First-principles data

We ran r2SCAN with HSE06's shift on glassy Al$_{0.78}$Ta$_{0.14}$Zr$_{0.08}$O$_{1.68}$ (remark: a learned potential made the glass) and found that its calculated Tauc optical gap is 5.18 eV and its real part of the refractive index at 633 nm is 1.811.
When glassy Ge$_8$Sb$_{35}$Se$_{57}$ is calculated with r2SCAN with HSE06's shift (remark: a learned potential made the glass; this method failed a lab check: Tauc gap, between like materials), the calculated Tauc optical gap is 1.18 eV.